Calculated properties

## clean Ru(0001) vs. methylated amorphous SiO<sub>2</sub> as a proxy for SiOCH, with Si-CH<sub>3</sub> and OH densities of 2.8 and 1.4 nm⁻², initial uptake of (1-ethyl-1,4-cyclohexadiene)(ethylbenzene)ruthenium after the inhibitor acetic acid (100 Pa; a layer with a one-molecule gap in each cell wherever it stays, which leaves SiOCH with none), precursor at 10 Pa
transition-state theory on optB88-vdW//r2SCAN+rVV10 (no better than guessing on published processes) results
remark: r2SCAN+rVV10 missed its lab check on sticking probabilities; first steps on ideal surfaces, not a film's selectivity; one patch of a glass that a learned potential made; the limits are for a further step that takes 1 s or no time; the slab may have a lower form; this approach missed its lab check on selectivity; uptake on Ru(0001) is rough; uptake on SiOCH may be too low
lower bound on the uptake rate on Ru(0001) relative to that on SiOCH at 150 °C, as log10: -18.6
lower bound on the uptake rate on Ru(0001) relative to that on SiOCH at 250 °C, as log10: -14.5
lower bound on the uptake rate on Ru(0001) relative to that on SiOCH at 350 °C, as log10: -11.8
upper bound on log10 of the uptake-rate ratio, Ru(0001) to SiOCH, at 150 °C: -16.6
upper bound on log10 of the uptake-rate ratio, Ru(0001) to SiOCH, at 250 °C: -10.4
upper bound on log10 of the uptake-rate ratio, Ru(0001) to SiOCH, at 350 °C: -7.0